Computed values

With r2SCAN+U+rVV10 shifted to the HSE06 gap, we obtain for monoclinic PuCo2Br8 (C2/m) a calculated absorption threshold measured from the band-gap energy of 0.23 eV, an optical absorption edge at 10 μm⁻¹ (direct transitions only) of 1.66 eV, a 589 nm absorption coefficient due to k-conserving transitions of 2.6 per μm and an ideal PCE at 0.5 μm absorber thickness (direct transitions only) of 27.5 %.
With r²SCAN, we obtain for orthorhombic Ga16Co3 (Ccce) a mean Co Bader volume of 13.2 Å³ and a mean Ga Bader volume of 16.0 Å³.